DFT results

Task: estimate the r2SCAN result for Lu$_3$Se$_2$Sn (#71).
Answer: ρ(300 K) 24.3 μΩ-cm

Task: estimate the r2SCAN result for BiCsTe$_4$Y$_4$ (#166).
Answer: ρ(300 K) 63.4 μΩ-cm

Q: What does r2SCAN give for Ir$_9$Si$_5$ (#164)?
A: The ρ(300 K) is 14.2 μΩ-cm.

Q: What does r2SCAN give for Al$_2$Li$_6$Si (#164)?
A: The ρ(300 K) is 22.4 μΩ-cm.

Q: What does PBEsol give for BSb$_3$Zr$_5$ (#193)?
A: The ρ(300 K) is 34.1 μΩ-cm.

Task: estimate the r2SCAN result for Al$_6$Ca$_2$Cu$_3$Zn$_8$ (#166).
Answer: ρ(300 K) 14.6 μΩ-cm

Q: What does r2SCAN give for CuRhTe2 (P-3m1)?
A: The ρ(300 K) is 35.6 μΩ-cm.

Task: estimate the r2SCAN result for AsPdZn (#216).
Answer: ρ(300 K) 44.1 μΩ-cm

Task: estimate the r2SCAN result for Hg$_2$PdPt (#139).
Answer: ρ(300 K) 4.2 μΩ-cm

Q: What does r2SCAN give for Cu2ZnAl (P4/mmm)?
A: The ρ(300 K) is 5.1 μΩ-cm.

Q: What does r2SCAN give for B$_2$TiV (#38)?
A: The ρ(300 K) is 13.9 μΩ-cm.

Q: What does r2SCAN give for AlC$_2$TiV$_2$ (#194)?
A: The ρ(300 K) is 17.1 μΩ-cm.